Crystal	Symmetry	Functional	Onset of direct absorption at 1 per μm [eV]	Theoretical onset above band gap [eV]	Onset of direct absorption at 10 per μm [eV]	Direct absorption at 589 nm [per μm]	Efficiency of an ideal solar cell 0.5 μm thick by direct absorption [%]
C14H28N12O10	P-1	r²SCAN+rVV10 shifted to the HSE06 gap	5.71	0.02	5.75	0.00	0.0